Crystal	Case	Theory	Remark	Bader charge of Co [e]	Net spin moment [μB]
Co atom inserted into amorphous GeS₂	charge state 0, averaged over the lowest-energy site in each cell	r²SCAN	a learned potential made the glass; the guest binds to a flaw of the glass in some cells	0.78	2